DFT results

Task: estimate the r2SCAN+rVV10 result for Sb2Se2S (space group R-3m).
Answer: ρ 5.50 g/cm³ and cohesive energy (E_coh) 3.09 eV/atom